| compound | symmetry | method | remark | barrier to splitting gaseous H2 in RPBE [eV] | transition-state energy for splitting H2 in RPBE [eV] | energy of H2's fragments side by side in RPBE [eV] |
|---|---|---|---|---|---|---|
| Co3Te8(10-10) | R-3 | RPBE | on (10−10), next to Co | 0.763 | 0.76 | 0.73 |